Computed values

formula & space group & system & functional & remark & result \\
\hline
In$_5$KS$_8$ & #12 & neutral In-site vacancy (V$_{In}$) (site 3 of 3), 28-atom cell & AM05 & - & net μ$_{spin}$ per cell 0.999 Bohr magnetons \\
BiIrSc$_2$O$_8$ & #65 & neutral F interstitial (F$_{i}$), 24-atom cell & r2SCAN+D3(BJ) & not the ground state & net μ$_{spin}$ per cell 3 Bohr magnetons; largest local spin magnetic moment μ$_{spin}$ 0.705 Bohr magnetons \\
Ag$_3$Na$_2$KP$_2$ & #166 & Ni at the Ag position (Ni$_{Ag}$), 1 in 12 & r2SCAN meta-GGA & - & net μ$_{spin}$ per cell 1 Bohr magnetons; largest local spin magnetic moment μ$_{spin}$ 0.758 Bohr magnetons \\
VAlO$_4$ & #216 & Ge at the vanadium position (Ge$_{V}$), 1 in 4 & HSE06 hybrid DFT & - & net μ$_{spin}$ per cell 1 Bohr magnetons; largest local spin magnetic moment μ$_{spin}$ 0.188 Bohr magnetons \\
W$_2$InRbO$_8$ & #164 & P at the O position (P$_{O}$) (1-fold site), 12.5% P & r2SCAN meta-GGA & - & net μ$_{spin}$ per cell 1 Bohr magnetons; largest local spin magnetic moment μ$_{spin}$ 0.446 Bohr magnetons \\
YBaF$_5$ & #15 & Se at the F position (Se$_{F}$) (2-fold site), 1 in 20 & BLYP & - & net μ$_{spin}$ per cell 1 Bohr magnetons; largest local spin magnetic moment μ$_{spin}$ 0.775 Bohr magnetons \\
BiIn$_2$RuO$_8$ & #65 & neutral O-site vacancy (V$_{O}$) (next to 1 Bi, 1 In and 1 Ru), 24-atom cell & r2SCAN+D3(BJ) & doubtful: the cells may be in different spin or electronic states, so their differences needn't come from the stated change & net μ$_{spin}$ per cell 4.049 Bohr magnetons; largest local spin magnetic moment μ$_{spin}$ 1.568 Bohr magnetons \\
V$_2$CoK$_2$O$_7$ & #113 & neutral Cu interstitial (Cu$_{i}$), 24-atom cell & DFT (PBEsol) & - & net μ$_{spin}$ per cell 5 Bohr magnetons; largest local spin magnetic moment μ$_{spin}$ 2.254 Bohr magnetons \\
Ti$_2$BiNaO$_6$ & #99 & neutral Na-site vacancy (V$_{Na}$), 40-atom cell & DD-RSH-CAM & doubtful & net μ$_{spin}$ per cell 0.250 Bohr magnetons; largest local spin magnetic moment μ$_{spin}$ 0.057 Bohr magnetons \\
Cs$_3$SO$_4$F & #215 & neutral H interstitial (H$_{i}$), 36-atom cell & BLYP & - & net μ$_{spin}$ per cell 1 Bohr magnetons \\
Ni$_2$SrAs$_2$O$_8$ & #148 & neutral Ni-site vacancy (V$_{Ni}$), 52-atom cell & DFT (PBEsol) & - & net μ$_{spin}$ per cell 12.02 Bohr magnetons; largest local spin magnetic moment μ$_{spin}$ 1.499 Bohr magnetons \\
ilmenite-type VCuO$_3$ & #148 & Ir at the Cu position (Ir$_{Cu}$), 1 in 8 & r2SCAN meta-GGA & - & net μ$_{spin}$ per cell 2 Bohr magnetons; largest local spin magnetic moment μ$_{spin}$ 0.699 Bohr magnetons \\